Computed values

cleavage of SiH(NH2)2-H at its Si-H bond by the HF2⁻ anion in water, a cluster model of hydrogen-rich nitride or polysilazane, associative pathway, 3 additional explicit waters, etchant concentration 1 mol/L by ωB97M-V/C-PCM//B3LYP-D4 (remark: this method missed its lab check) -> Gibbs free energy of intermediate 3 (bond cleaved, new group on the central atom) relative to the separated reactants at 25 °C 17.2 kJ mol⁻¹, ΔG‡ of TS4 (H transfer) measured from the separated reactants at 25 °C 26.8 kJ mol⁻¹, Gibbs free energy of the product complex relative to the separated reactants at 25 °C -95.6 kJ mol⁻¹
aqueous Si-N bond rupture in Si(NH2)2(OH)-NHSiH3 (cluster model of Si3N4) through O-attack by NH2OH, associative pathway, 3 additional explicit waters, etchant concentration 1 mol/L by ωB97M-V/C-PCM//B3LYP-D4 (remark: this method missed its lab check) -> ΔG(INT3, adduct) vs. separated reactants at 25 °C 60.2 kJ mol⁻¹
H2SO4-promoted Si–N hydrolysis of the silicon nitride model cluster Si(NHSiH3)2(OH)-NHSiH3 in water, extra explicit H2O: 3, etchant: 1 mol/L, preassociated, mechanism: associative by PBE0-D3(BJ)/SMD//B3LYP-D4 (remark: this method missed its lab check) -> ΔG(INT3, adduct) vs. separated reactants at 25 °C -3.0 kJ mol⁻¹
the aqueous cleavage of the Si-N bond of Si(NH2)2(OH)-NHSiH3 (a cluster model of silicon nitride) by water, 4 further explicit waters, in pure water, associative path by r²SCAN-D4/SMD//B3LYP-D4 (remark: this method missed its lab check) -> ΔG(INT3, adduct) vs. separated reactants at 25 °C 14.8 kJ mol⁻¹, free energy of the adduct INT4 relative to the isolated reactants at 25 °C 5.0 kJ mol⁻¹, Gibbs energy at 25 °C of the fifth transition state, in which the silicon–nitrogen bond breaks, measured from the separate reactants 12.1 kJ mol⁻¹, Gibbs free energy of the product complex relative to the separated reactants at 25 °C -56.1 kJ mol⁻¹
oxidative attack of H2O2 on the Al–P bond of the AlCl2(H2O)–PH2 cluster model of AlP in water, extra explicit H2O: 3, etchant: 1 mol/L, reaction type: multistep oxidation by ωB97M-V/SMD//B3LYP-D4 (remark: this method missed its lab check; includes the metal's uptake of water; the metal may hold too few waters) -> free energy of intermediate 3 with respect to the isolated reactants at 25 °C (bond not yet cleaved, metal bearing a new group other than water) -55.6 kJ mol⁻¹, Gibbs free energy of the product complex relative to the separated reactants at 25 °C -443.1 kJ mol⁻¹